DFT results

Crystal, Space group, System, Method, Remark, Result
amorphous-phase InGaZnO4, -, "O atom (bonded to 1 In, 1 Ga and 2 Zn; 2.61 Å from the defect) at an O vacancy holding one H (charge -1; as H on metal; the missing O was bonded to 1 In, 2 Ga and 1 Zn; nearest metals Ga at 2.0 Å, Zn at 2.0 Å, Ga at 2.2 Å, In at 2.4 Å and Zn at 3.3 Å)", r²SCAN, "not checked against measurements; a learned potential made the glass; it may ionize in a larger cell; metals trap two of the electrons, and in HSE06 such forms are almost never as stable as charge +1; without the cell's charged background, about 0.2 eV higher per unit of positive charge; with the core hole its sign may differ", initial-state contribution to the O 1s binding energy shift from the average over O atoms in the defect-free film 0.23 eV; initial-state O 1s core-level shift (CLS) from the same atom's binding energy in the pristine structure 0.28 eV
the gas-phase dissociative electron attachment e⁻ + CH3CO → CMe⁻ + O, -, parent molecule: acetyl radical, CCSD(T)//ωB97X-D3(BJ), not checked against measurements, 0 K thermochemical limit for the reaction 7.24 eV
bare GaAs(110) surface, -, "reaction SiH4(g) → SiH3* + H* (dissociative adsorption; SiH3 goes to the As atom and H to the Ga atom) at two top atoms that surface each other across a trough (bare Ga and bare As), slab model with a 1.35 nm² lateral cell", r2SCAN+rVV10, not checked against measurements, adsorption energy before reaction (negative if bound) -0.35 eV; reaction energy from separated reactants to product -0.28 eV
amorphous Si3N4 with 4.3 NH2 and 4.3 NH per nm², -, "reaction N-H* + Hf(NMe2)4 → N-Hf(NMe2)3* + HNMe2 (Hf(NMe2)4 = tetrakis(dimethylamido)hafnium) at a full inhibitor layer of butylamine (bound by BuNH2 → C4H11N*; 1.7 per nm²), 1.16 nm² cell", rev-vdW-DF2//r2SCAN+rVV10, not checked against measurements; its edge-sharing tetrahedra may be unusually reactive; one patch of a glass that a learned potential made; the reference layer relaxed to a lower form; the slab has a lower form, "transition-state energy referenced to the reactants at infinite separation -0.48 eV; activation energy E_a referenced to the adsorbed state 0.42 eV; inhibitor-induced shift in transition-state energy (inhibited minus uninhibited surface, each at its best site) 0.16 eV; ΔE, separated reactants → adsorbed products -1.12 eV; ΔE, separated reactants → separated products -0.84 eV"
Ni-doped polar orthorhombic ZrO2 (Pca2₁) with Ni on 3.12% of cation sites and charge-compensating vacancies on 1.56% of O sites, -, "stress-free, Zr31NiO63 SQS supercell, one configuration", GGA-PBEsol, not checked against measurements, theoretical E_gap (counting any defect levels) 1.20 eV
the gas-phase dissociative ionization e⁻ + P(OMe) → P + OCH3⁺ (rearranged) + 2 e⁻, -, -, B2GP-PLYP-D3(BJ)//ωB97X-D3(BJ), not checked against measurements, 0 K thermochemical limit for the reaction 10.44 eV
cubic boron arsenide, -, "Zn dopant on a B site, defect charge -1, concentration 1e20 cm⁻³, carrier-phonon scattering not included", r2SCAN + T-matrix and Boltzmann transport, this method missed its lab check on dopants that give free carriers, average phonon-defect scattering rate at 1.5 THz due to force-constant changes only 0.14 ns⁻¹; average phonon-defect scattering rate at 2 THz due to force-constant changes only 0.47 ns⁻¹; average phonon-defect scattering rate at 3 THz due to force-constant changes only 3.6 ns⁻¹; average phonon-defect scattering rate at 4 THz due to force-constant changes only 45 ns⁻¹; average phonon-defect scattering rate at 6 THz due to force-constant changes only 54 ns⁻¹; average phonon-defect scattering rate at 8 THz due to force-constant changes only 26 ns⁻¹
"Ti at the [1-210](10-13) STGB in hcp Ru (tilt axis [1-210], boundary plane (10-13))", -, area per solute atom of 0.67 nm², r²SCAN, this method missed its lab check, "segregation energy at the most stable site, relative to a substitutional site in bulk Ru (negative = favorable segregation) -0.43 eV"
interstitial N in a stack of amorphous Al2O3 between TaN(001) electrodes with 4.8 extra O per nm², -, 8.0×10¹³ defects/cm² in the electrode's outermost atomic layer at interface 1, HSE, one site in one model, Bader partial charge of N -1.50 e
gas-phase reaction [BiI3]2 → 2 BiI3, -, -, r2SCAN-D4//PBE0-D3(BJ), not checked against measurements, heat of dissociation at 298 K 41.6 kJ mol⁻¹
Sn-site Zn in free-standing SnO single layer, -, -, r2SCAN+rVV10, such values missed their lab check, donor level (+/0) above E_v -0.32 eV; donor ionization energy (+/0) 3.73 eV; vacuum-aligned ε(+1/0) -6.17 eV; acceptor ionization energy (0/-) 2.88 eV; acceptor level (0/-) below E_c 0.53 eV; vacuum-aligned ε(0/-1) -2.97 eV
gaseous Sn(SH)3, -, name: tris(sulfanyl)tin, ωB97X-D3(BJ), -, Hirshfeld charge of the tin atom 0.34 e; q_Hirshfeld per SH ligand -0.11 e; net Hirshfeld spin population at the Sn site 0.52; Hirshfeld spin population on each sulfanyl ligand 0.16
Si–O bond cleavage in Si(OSiH3)2Cl-OSiH3 (a cluster model of SiO2) by OH⁻ in aqueous solution, -, "3 additional explicit H₂O, etchant at 1 mol L⁻¹, associative reaction path", ωB97M-V/SMD//B3LYP-D4, this method missed its lab check, "ΔG of the reactant complex vs. separated reactants (25 °C) 42.2 kJ mol⁻¹; relative Gibbs energy of TS1 (Si-O bond forming and H transfer, 25 °C, separated reactants taken as zero) 59.6 kJ mol⁻¹; ΔG_IM relative to the sum of the isolated reactants (adduct intermediate, T = 25 °C) -11.9 kJ mol⁻¹; ΔG(TS2, Si–O cleavage + H transfer) vs. separated reactants at 25 °C 28.5 kJ mol⁻¹; Gibbs free energy of the product complex relative to the separated reactants at 25 °C -20.8 kJ mol⁻¹"
"hydroxylated α-Al2O3(0001), with 15.3 bridging OH per nm², after adsorbing 1.5 HF per nm²", -, "removal of one surface atom as H2O(g), 1.37 nm² cell", HSE06//r2SCAN+rVV10, "not checked against measurements; a rebuilt layer, which a real surface needn't reach; an upper bound", "energy of removal at the most favourable site found, using surface ligands where any are needed 0.48 eV"
Ge, -, "point defect O_{Ge}, -2 charge state, O relaxes to an interstitial-like position next to the vacated site", HSE, "rough, as its electronic state depends on the k-points; rough, as an atom is too loosely held to be harmonic; rough, as it relaxed to another structure than r2SCAN's; that move may be an artifact of one k-point", O–Ge bond-stretching force constant k (2 closest Ge among the neighbours of O and of its original site) 12.7 eV/Å²; O–Ge bond-stretching force constant (3rd closest Ge atom among the neighbours of O and of its original site) 0.1 eV/Å²; stretching constant k(O–Ge) for the 4th–5th nearest Ge among atoms neighboring O or its starting site 0.8 eV/Å²; O–Ge stretching force constant for the 6th nearest Ge among the neighbors of O and of its initial site 0.4 eV/Å²
wurtzite AlN, P63mc, "B on Al's site next to interstitial H, charge +1, Cs symmetry, local vibrational mode: the 2nd highest of 3", RPBE at r2SCAN's lattice, -, mode frequency (harmonic) 977 cm⁻¹